DFT results

1. Sb2Se3 (100)/PbZrO3 (100): r2SCAN+rVV10 work of separation 0.620 J/m², shortest distance across 1.97 Å, interface dipole 0.628 eV
2. GaN/a-Al0.5B0.5O0.91N0.39 interface: dielectric-dependent PBE0 (remark: a learned potential made the glass) calculated insulator gap 6.79 eV